{"compound": "C2H7Cl2MnNO2", "space_group": "No. 15", "method": "r2SCAN+U+rVV10", "elastic constant (C46) [GPa]": -3.0}
{"compound": "Li1 O4 V2", "space_group": "No. 166", "method": "r2SCAN+U", "reflectance (450 nm) [%]": 13, "reflectance (550 nm) [%]": 8, "reflectance (633 nm) [%]": 4, "reflectance (650 nm) [%]": 6}
{"compound": "Ag1 Ni1 P2 Sr2", "space_group": "No. 187", "method": "r2SCAN", "volume [Å³ per atom]": 22}
{"compound": "In1 Ir2 Mg8", "space_group": "No. 8", "method": "r2SCAN", "width of hyperbolic range [eV]": 0.00, "mean interband ε2 from 800 to 2500 nm": 48}